Formula & Symmetry & Case & Functional & Remark & Result \\
\hline
cubic ZrNi intermetallic & Pm-3m & - & revTPSS & - & density of states N(E) averaged over approximately E$_{F}$ ± 0.2 eV 1.155 states/eV per atom; Fermi-surface average of v$_{F}$ 4.281 10⁵ m/s \\
cubic SrMnO$_{3}$ (strontium manganese oxide) & Pm-3m & - & r²SCAN & not the ground state; doubtful & density of states N(E) averaged over approximately E$_{F}$ ± 0.2 eV 0.093 states/eV per atom; spin polarisation near the Fermi level -29.80 % \\
cubic PtAg$_{3}$ intermetallic & Pm-3m & (001) biaxial strain, ε$_{∥}$ = +2.25%, ε$_{⊥}$ = 0 & r²SCAN & - & density of states N(E) averaged over approximately E$_{F}$ ± 0.2 eV 0.281 states/eV per atom; Fermi-surface average of v$_{F}$ 10.02 10⁵ m/s; E(ε) − E(0) 14.10 meV atom⁻¹; mean in-plane stress σ$_{∥}$ (positive = tensile) 5.664 GPa \\
hexagonal NbP (niobium phosphide) & P6$_{3}$/mmc & - & AM05 & - & density of states N(E) averaged over approximately E$_{F}$ ± 0.2 eV 0.636 states/eV per atom; Fermi-surface average of v$_{F}$ 3.675 10⁵ m/s \\
NbNi4 & I4/m & - & LDA & - & density of states N(E) averaged over approximately E$_{F}$ ± 0.2 eV 1.091 states/eV per atom \\
trigonal SnReS$_{4}$ (tin rhenium sulfide) & P3m1 & external pressure of 1 GPa & LAK & - & density of states N(E) averaged over approximately E$_{F}$ ± 0.2 eV 0.396 states/eV per atom; spin polarisation near the Fermi level 16.85 %; largest single-site spin moment (m$_{max}$) 1.147 μ_B \\
TiPt3Si4 & Pm & -2.25% biaxial strain in the (001) plane & rSCAN & doubtful: the average over energy may be far from the value at the Fermi level itself, and can even change the other way & density of states N(E) averaged over approximately E$_{F}$ ± 0.2 eV 0.508 states/eV per atom \\
orthorhombic CuCo$_{2}$Ni intermetallic & Pmm2 & strained +2.25% in shear between [100] and [001] & GGA-PBE & - & density of states N(E) averaged over approximately E$_{F}$ ± 0.2 eV 1.066 states/eV per atom; Fermi-surface average of v$_{F}$ 2.616 10⁵ m/s; spin polarisation near the Fermi level -70.79 %; largest single-site spin moment (m$_{max}$) 1.805 μ_B; E(ε) − E(0) 1.214 meV atom⁻¹ \\
tetragonal WCu intermetallic & P4/mmm & (001) plane strained biaxially by -2% & GGA-PBEsol & - & density of states N(E) averaged over approximately E$_{F}$ ± 0.2 eV 0.670 states/eV per atom; Fermi-surface average of v$_{F}$ 5.629 10⁵ m/s; mean in-plane stress σ$_{∥}$ (positive = tensile) -6.391 GPa \\
CuAl2-type In$_{2}$Cu & - & - & rev-vdW-DF2 & - & density of states N(E) averaged over approximately E$_{F}$ ± 0.2 eV 0.364 states/eV per atom \\
hexagonal WNbS$_{2}$Te$_{2}$ & P-6m2 & - & PBE+D3(BJ) & - & density of states N(E) averaged over approximately E$_{F}$ ± 0.2 eV 0.669 states/eV per atom \\
hexagonal TiReS$_{4}$ (titanium rhenium sulfide) & P-6m2 & - & PBEsol+D3(BJ)-ATM & - & density of states N(E) averaged over approximately E$_{F}$ ± 0.2 eV 0.706 states/eV per atom; spin polarisation near the Fermi level 20.49 %; largest single-site spin moment (m$_{max}$) 0.251 μ_B \\
CuAu-type NaBi & - & external pressure of 1 GPa & GGA-PBE & - & density of states N(E) averaged over approximately E$_{F}$ ± 0.2 eV 0.347 states/eV per atom; Fermi-surface average of v$_{F}$ 10.94 10⁵ m/s \\
rhombohedral AgNiAl$_{2}$ intermetallic & R3m & - & GGA-PBEsol & - & density of states N(E) averaged over approximately E$_{F}$ ± 0.2 eV 0.495 states/eV per atom; Fermi-surface average of v$_{F}$ 5.268 10⁵ m/s \\
cubic TiSi$_{2}$ (titanium silicide) & Fm-3m & - & AM05 & - & density of states N(E) averaged over approximately E$_{F}$ ± 0.2 eV 1.073 states/eV per atom; Fermi-surface average of v$_{F}$ 3.362 10⁵ m/s; spin polarisation near the Fermi level 7.71 %; largest single-site spin moment (m$_{max}$) 0.121 μ_B \\
tetragonal NiCu$_{2}$Al$_{3}$ intermetallic & P4/mmm & at the lattice parameters of PtCu$_{2}$Al$_{3}$ & GGA-PBE & - & density of states N(E) averaged over approximately E$_{F}$ ± 0.2 eV 0.281 states/eV per atom \\